{"formula": "Ag1 Au1 Ca2 Te6 Y2", "sg": "Amm2", "xc": "DFT (LDA)", "remark": "doubtful: it includes the strain energy of another functional's geometry", "ΔH_mix relative to CaYAgTe3 (Cmcm) and CaYAuTe3 (Cmcm) [meV/atom]": -0.331}